First-principles data

When InZn<sub>4</sub>Cu<sub>5</sub> (P4/mmm) is calculated with MACE-MPA-0 (machine-learned potential), the formation energy is -0.05 eV per atom.
We ran MACE-MPA-0 (machine-learned potential) on CaSr<sub>2</sub>BaSb<sub>2</sub>O (I4mm) and found that its formation energy is -1.59 eV per atom.
We ran HSE06 on Mg<sub>3</sub>SiO (Imma) (remark: doubtful: it includes the strain energy of another functional's geometry) and found that its formation energy is -1.06 eV per atom.
We ran r2SCAN on La<sub>5</sub>CdS<sub>8</sub> (I-4) and found that its formation energy is -2.24 eV per atom.
We ran PBEsol on TiNbF6 (Fm-3m) (remark: doubtful: a missing or small moment may come from starting with too little spin, or none) and found that its formation energy is -2.98 eV per atom.
We ran HSE06 on ordered CdBe<sub>2</sub>Se<sub>1.5</sub>Te<sub>1.5</sub> (P3m1) and found that its formation energy is -0.57 eV per atom.
When Ta5NbC2As2 (Amm2) is calculated with PET-OMat-S (machine-learned potential), the formation energy is -0.53 eV per atom.
We ran mBEEF on Hg<sub>4</sub>FeHf (F-43m) and found that its formation energy is 0.51 eV per atom.
When AlTi<sub>4</sub>C<sub>2</sub>S (P-6m2) is calculated with RPA@r2SCAN, the formation energy is -1.06 eV per atom.
When ordered FeSi<sub>4</sub>As<sub>1.5</sub>P<sub>2.5</sub> (P1) (ordered P1 structure with 58% unlike-atom pairs) is calculated with PBEsol, the formation energy is -0.28 eV per atom.
When SrTe<sub>3</sub> (P-42<sub>1</sub>m) is calculated with SevenNet-0 (machine-learned potential) (remark: doubtful), the formation energy is -0.86 eV per atom.
We ran vdW-DF on BaCs<sub>2</sub>F<sub>4</sub> (I4/mmm) and found that its formation energy is -3.51 eV per atom.